Simulation summary

Si in place of one Ti atom 4.6 Å below the Si/Ti-terminated C54-TiSi2(131) surface, cell edges a₀ < b₀ < c₀ by RPBE on rescaled rev-vdW-DF2 geometries (remark: the same calculation in rev-vdW-DF2 missed its lab check on pure metals) → substitutional formation energy E_form (Si supplied by solid silicon, Ti removed to solid titanium) 3.71 eV
perovskite SrTiO3 with 2 La for Sr and 2 Ga for Ti in 8 formula units, one quasi-random cell, stress-free, space group Amm2, pseudocubic axes a ≤ b ≤ c by r2SCAN+rVV10 (remark: not checked against measurements; functionals disagree on whether it's polar; the cell is polar, so this may be a frozen ferroelectric's response; its symmetry isn't settled; omits the quantum motion that keeps real SrTiO3 non-polar; includes local shifts around the defects) → point-charge polarization with formal ionic charges 2.9 μC/cm²
N on O's site in amorphous InGaZnO4, at an O site originally bonded to Ga at 1.85 Å, Zn at 2.05 Å, In at 2.16 Å, In at 2.55 Å by HISS (remark: a learned potential made the glass; not checked against measurements, and a related check on crystals missed; one site in one model) → reaction energy for filling the oxygen vacancy with ½N2 (charge state 0 → -1, Fermi level at the CBM, negative if favorable) -0.61 eV, reaction energy for filling the oxygen vacancy with ½N2 (charge state +2 → -1, Fermi level at the CBM, negative if favorable) -1.37 eV
HfO2 in the polar orthorhombic phase (space group Pca2_1, No. 29) with uncompensated V_O on 3.12% of O sites, epitaxially constrained to the polar phase's 0% biaxially strained (001) plane, in its own most stable orientation, Hf32O62 cell by DFT-r2SCAN (remark: not checked against measurements) → minimum pseudocubic lattice parameter 5.028 angstrom, middle pseudocubic lattice parameter 5.042 angstrom, longest pseudocubic axis 5.245 angstrom